Compound, Space group, Case, Theory, Electron work function [eV]
(1 1 0) PtCoGeSi surface, P4mm, 9.3 Å film, PBEsol, 5.01
(1 0 0) Hf₃CN₂ surface, C2/m, 9.7 Å film, PBE, 3.40
(11-20) ZrNbCN surface, R3m, 4.8 Å film, PBEsol, 3.57
LiAg2, -, "(001) film, about 14 Å thick ({0001} on the underlying hexagonal axes), with Au for the outermost Ag", PBE+D3(BJ), 4.03
(0 1 0) Zr₃WRu₂Si₃ surface, Amm2, 11.9 Å film, PBE, 3.92
Co6MoSi6, P6/mmm, "(10-11) surface, 3.7 Å film", PBE, 4.76
BaSi₂ (barium silicide), P6/mmm, "(11-20) slab, 12.3 Å film", PBE, 3.04
InSe (indium(II) selenide), -, "Cd on the In site in a sheet, 1 in 16", r2SCAN, 5.67